Simulation summary

[LDA on r2SCAN+rVV10 geometries] a free-standing (100) film of 6 cation layers cut from polar orthorhombic (Pca21) HfO2, polar axis c, 1×2 cell, bare, doped with 1 La for Hf and 1 interstitial H per 51 Å² cell, dopants in the outermost cation layer (remark: not checked against measurements; the doped film is only metastable): solution energy (taking up hexagonal La2O3 and H2O and giving off monoclinic HfO2) = -2.376 eV per La, change on doping in the vacuum-level step (face near the dopants minus far face) = -1.09 eV
[r2SCAN+rVV10] freestanding Hf0.5Zr0.5O2 membrane with (001) faces and 6 cation layers, derived from the polar oIII polymorph (Pca2_1), polar axis c, Hf and Zr in alternate planes, 1×2 cell, with 2 × (OH⁻ added on the positive face and H⁺ added on the negative face), doped with 1 La for Hf and 1 interstitial H per 53 Å² cell, dopants in the outermost cation layer at the polarization's positive face (remark: not checked against measurements): solution energy (taking up hexagonal La2O3 and H2O and giving off monoclinic HfO2) = -1.954 eV per La